Simulation summary

LiScO$_{2}$ (P4$_{1}$2$_{1}$2, #92) / DFT-LDA / mean electron effective mass: 0.61 m_e
ordered In$_{0.5}$Ga$_{0.5}$AlSe$_{3}$ (Cm, #8) / DFT (PBEsol) / mean electron effective mass: 0.15 m_e
ScGe2TaO6 (Fm-3m) / r2SCAN meta-GGA / mean electron effective mass: 0.30 m_e
ordered ZnS$_{0.75}$Se$_{0.25}$ (Pm, #6), -0.75% axial strain in the [001] direction / DFT (PBEsol) / mean electron effective mass: 0.15 m_e